Calculated properties

GGA-PBE gives Cd2Mn3Te5(11-20) (space group R3m) (slab thickness = 4.5 Å) (remark: not the ground state) an EA of 4.08 eV.
HSE gives the (001) surface of Ca3NAs (space group Pnma) (13.3 Å film) an EA of 1.41 eV.
DFT-LDA gives Mg substituting for In (next to 1 As and 3 Sb) in In2AlAsSb2 (space group P3m1) (under +2% of biaxial strain in the (0001) plane (on the ordered crystal's own axes), 1 in 8) a substitution energy of 0.21 eV.
PW91 gives Al_Ni⁰ in beta′-Ni2TiAl (32-atom supercell) a density of states within about 0.4 eV of the Fermi energy of 0.718 states/eV per atom.